According to SevenNet-0 (machine-learned potential), Si2SnGe (space group Cc, #9) (+2% uniaxial strain along [001]) has a lowest q = 0 optical phonon frequency ν_opt (minus sign if imaginary) of 75.53 cm⁻¹. According to PET-OMat-S (machine-learned potential), Cu2EuSrAs2 (space group P-3m1, #164) has a lowest q = 0 optical phonon frequency ν_opt (minus sign if imaginary) of 80.32 cm⁻¹. According to GGA-PBEsol, TaTiW (space group Imma) has a lowest q = 0 optical phonon frequency ν_opt (minus sign if imaginary) of 109.4 cm⁻¹, an electron-phonon coupling parameter of 0.447 and an electronic MFP λe (T = 300 K) of 3.201 nm. According to HSE06, RbCsH2S2 (space group Pm, #6) (+1.5% biaxial strain in the (100) plane, other dimensions held) has a lowest q = 0 optical phonon frequency ν_opt (minus sign if imaginary) of 33.09 cm⁻¹.